{"formula": "a free-standing (101) film of 4 cation layers cut from anatase (I41/amd) TiO2", "case": "bare", "xc": "HSE06 on r2SCAN+rVV10 geometries", "remark": "not checked against measurements; these methods wrongly put other TiO2 phases below rutile", "total energy referenced to the bulk rutile structure (space group P42/mnm) [meV per cation]": 85.6, "bulk transformation energy from rutile (P42/mnm) to the polymorph from which the slab was cut [meV per cation]": -91.7}